According to B3LYP-D4/C-PCM, the aqueous cleavage of the Si-N bond of Si(OSiH3)2(NH2)-NHSiH3 (a cluster model of silicon oxynitride) by water (3 further explicit waters, in pure water, associative path) (remark: this method missed its lab check; ωB97M-V's Si-N barriers are far below those from measured etch rates) has a ΔG at 25 °C from the lower to the upper of the two points defining the ωB97M-V barrier of 91.8 kJ mol⁻¹. According to B3LYP-D4/C-PCM, the aqueous cleavage of the Si-O bond of Si(CH3)3-OSi(OH)3 (a cluster model of a silylated oxide or low-k film) by NH3 (3 further explicit waters, etchant at 1 mol/L, direct path with no adduct) (remark: this method missed its lab check) has a ΔG at 25 °C from the lower to the upper of the two points defining the ωB97M-V barrier of 104.5 kJ mol⁻¹. According to B3LYP-D4/C-PCM, Si-Si bond breaking by aqueous HF in the presence of acetic acid for silicon modeled as a SiH2(SiH3)-SiH3 cluster (associative route in 1 M pre-associated etchant with 3 extra explicit solvent waters) (remark: this method missed its lab check) has a ΔG at 25 °C from the lower to the upper of the two points defining the ωB97M-V barrier of 123.6 kJ mol⁻¹. According to B3LYP-D4/C-PCM, the splitting of the Si–Si bond of the SiGe model cluster SiH(GeH3)2-SiH3 on reaction with the F⁻ anion under aqueous conditions (associative pathway, 3 additional explicit waters, etchant concentration 1 mol/L) (remark: this method missed its lab check) has a ΔG at 25 °C from the lower to the upper of the two points defining the ωB97M-V barrier of 134.8 kJ mol⁻¹.